HBr on m-ZrO$_2$($\bar{1}$11) bearing 2.3 singly coordinated OH, 2.3 bridging OH and 2.3 molecular H$_2$O per nm², coverage 0.75 per nm², reacted: split into Br (on Zr) and H (on O), 1 Br-H bond opened by r²SCAN+rVV10 (remark: not checked against measurements; other products may be lower) -> ΔE$_{ads}$, reactive, from the gas phase (exothermic < 0) -1.73 eV
reaction SiBrCH$_3$* → CH$_3$* + SiBr* on Si/Ti-terminated C54-TiSi$_2$(131) (axes a < b < c) by optB88-vdW//rev-vdW-DF2 (remark: not checked against measurements) -> reaction energy E$_{rxn}$, non-interacting separate adsorbates 0.50 eV
pristine bixbyite-type In$_2$O$_3$(111), C atom (bonded to 3 H and C; one of 2 alike) of intact adsorbed acetylacetone (enol), adsorbate coverage of 0.56 per nm² by HSE06 ΔSCF on r²SCAN+rVV10 geometries (remark: not checked against measurements; at best metastable, as a reacted form is lower) -> C 1s BE shift relative to the free Hacac molecule (C bonded to 3 H and C), 2-atom average -1.41 eV
oxidation in aqueous solution of the Si-Si bond in Si(OH)F-Si on an edge of a ten-silicon-atom cage capped with H, mimicking a (100) face, by CH3C(O)OOH together with HF, alternative pathway (not the lowest found), stepwise oxidation, +3 explicit H2O, 1 M etchant preassociated by r²SCAN-D4/SMD//B3LYP-D4 (remark: this method missed its lab check) -> Gibbs energy of activation at 25 °C taken as the largest increase from the reactants or any preceding minimum 36.6 kJ/mol
NH$_3$-assisted aqueous hydrolysis of the Si-O bond in Si(OH)$_2$-O of the strained-SiO$_2$ ring model Si(OH)$_2$O(SiH$_2$O), associative pathway, 3 additional explicit waters, etchant concentration 1 mol/L by PBE0-D3(BJ)/SMD//B3LYP-D4 (remark: this method missed its lab check; the change with temperature is unreliable) -> decadic logarithm of the Eyring–Polanyi rate per bond in s⁻¹ at 80 °C with etchant at 1 mol dm⁻³ 8.0
In–As bond oxidation in In(OH)$_2$(H$_2$O)-AsH$_2$ (InAs cluster model) by aqueous H$_2$O$_2$, 3 additional explicit water molecules, 1 M etchant, stepwise oxidation by LC-ωPBE-D3(BJ)/SMD//B3LYP-D4 (remark: this method missed its lab check; the change with temperature is unreliable; the metal has fewer neighbors than in many solids, so may react far more easily than its film; the metal may hold too few waters; ωB97M-V's barriers on metals are below measured ones) -> decadic logarithm of the Eyring–Polanyi rate per bond in s⁻¹ at 80 °C with etchant at 1 mol dm⁻³ -7.1
the reaction Ni(Cp)* + H* → Ni* + CpH* on Al-terminated Ni2Al3(10-11) by RPBE//rev-vdW-DF2 (remark: this method puts whole depositions too far uphill) -> reaction energy E$_{rxn}$, non-interacting separate adsorbates 0.97 eV
clean Mo(110) surface, band of the C-H stretch of CH3 bonded to N (the lower in wavenumber of 2 such; 2 modes per cell) at the reacting site before the step NMe2* → NMe* + CH3* (earlier: NMe2 is adsorbed alone), cell area 1.1 nm² by DFT-PBEsol -> avg. bond length (stretching bonds) 1.121 Å
Al(N(CH3)2)3 adsorbed on Al-terminated RuAl(100) precovered with 22.3 Ru per nm², surface cell area 1.61 nm² by optB88-vdW//rev-vdW-DF2 (remark: the same calculation in rev-vdW-DF2 missed its lab check on clean surfaces; the program warned about an electronic state; the search may have missed a lower arrangement of the layer) -> binding energy to the surface (negative if bound) -4.48 eV, change in adsorbate binding energy from the clean surface (positive = weakened, negative = strengthened) -1.42 eV
amorphous ternary oxide containing gallium and zinc in a mole ratio of 2 to 1, O atom (bonded to 2 Ga and 2 Zn at 1.88 to 2.26 Å), pristine, quenched model 6 by DFT-r2SCAN (remark: such values missed their lab check; a learned potential made the glass) -> ¹⁷O C_Q 2.45 MHz, EFG tensor asymmetry 0.20
interstitial H defect in the near-interface region of an amorphous Al$_2$O$_3$/monolayer MoS$_2$ stack, host a-Al$_2$O$_3$, depth from interface 2: 5.7 Å, bonded neighbors: 1 O at q = +1, 2 Al at q = -1 by r²SCAN+rVV10 (remark: one site in one model; one charge is only metastable; its depth differs with its charge; the same calculation in HSE06 missed its lab check) -> trap energy above the valence band of 1L MoS$_2$, +1/0 transition 3.94 eV, trap energy above the valence band of 1L MoS$_2$, +1/-1 transition 2.04 eV
bare Ni(111) surface, ordered monolayer of the sulfonic acid C4H10O3S (R-SO3H → RSO3* + ½ H2, R = butyl), surface density 3.85 molecules per nm², 1 in each cell by BEEF-vdW on rev-vdW-DF2 geometries (remark: this kind of calculation missed its lab check; such changes were mostly too negative) -> work function shift relative to the uncoated surface -0.29 eV
atomic I adsorbed on Ni/Si-terminated NiSi(111) precovered with 1.9 Me-amd per nm², 1.54 nm² cell, Me-amd: N,N'-dimethylacetamidinate by optB88-vdW//rev-vdW-DF2 (remark: the same calculation in rev-vdW-DF2 missed its lab check on clean surfaces; the layer rearranges into a higher form than its reference, and a lower one may exist; the search may have missed a lower arrangement of the layer) -> binding energy to the surface (negative if bound) -2.84 eV
the first transition state in the aqueous cleavage of the In-N bond of In(OH)F(H2O)-NHIn(OH)2(H2O) (a cluster model of InN) by H2O2 (keeping its O-O bond), 3 further explicit waters, etchant at 1 mol/L, a path on which the metal first binds the new group; at this point: In-O forms by ωB97M-V/SMD//B3LYP-D4 -> In(central)–N(leaving) Wiberg index 0.45, IAO partial charge of the central In 1.58 e, IAO partial charge of the leaving nitrogen atom -1.00 e, bond order (Wiberg) of the nascent In–O bond 0.07
S2 W1, S PKA, 2H structure, 3-fold W coordination, 150 atoms per simulation cell, 0 K, r2SCAN+rVV10 lattice, initial velocity ≈3° from [10$\bar{1}$0] and 65° from one of the atom's outgoing bond vectors, along a line missing the W 3.7 Å ahead by 1.4 Å by r²SCAN molecular dynamics (remark: may be off, as a trajectory didn't conserve energy well) -> maximum kinetic energy of any atom other than the PKA at a recoil energy of 24.8 eV 3.7 eV
dehydrated amorphous SiO$_2$ surface exposing strained silicon atoms and bearing 1.4 free OH groups per square nanometer, C atom (bonded to H, 2 C and Hf; one of 8 alike) of intact adsorbed Hf(MeCp)2Me(OMe), adsorbate coverage of 0.69 per nm² by HSE06 ΔSCF on r²SCAN+rVV10 geometries (remark: not checked against measurements; one small patch, and a learned potential made the glass; the surface is metastable, as it has a lower form) -> core-level C 1s binding-energy shift (relative to C bonded to H, 2 C and Hf in gaseous Hf(MeCp)2Me(OMe), a mean over 8 such atoms) -0.09 eV